Computed values

r2SCAN gives tetragonal PdAgAu2 (P4/mmm) a width of the hyperbolic region of 0.00 eV and an average interband contribution to Im(ε) in the 800–2500 nm range of 15.
r2SCAN gives tetragonal LaAuAl3 (I4mm) a width of the hyperbolic region of 0.00 eV and an average interband contribution to Im(ε) in the 800–2500 nm range of 35.
r2SCAN predicts that monoclinic Cu4Al (P21/m) has a width of the hyperbolic region of 0.00 eV and an average interband contribution to Im(ε) in the 800–2500 nm range of 29.
r2SCAN gives MgCuAl (Imma) a width of the hyperbolic region of 0.00 eV and an average interband contribution to Im(ε) in the 800–2500 nm range of 54.
r2SCAN gives SrMg3In2 (C2/m) a width of the hyperbolic region of 0.00 eV and an average interband contribution to Im(ε) in the 800–2500 nm range of 33.
r2SCAN gives Mg3RhIn2 (Cmmm) a width of the hyperbolic region of 0.00 eV and an average interband contribution to Im(ε) in the 800–2500 nm range of 53.
r2SCAN+rVV10 gives BaSrCuZn (R3m) a width of the hyperbolic region of 0.00 eV and an average interband contribution to Im(ε) in the 800–2500 nm range of 35.
r2SCAN gives hexagonal LaHg2 (P6/mmm) a width of the hyperbolic region of 0.00 eV and an average interband contribution to Im(ε) in the 800–2500 nm range of 30.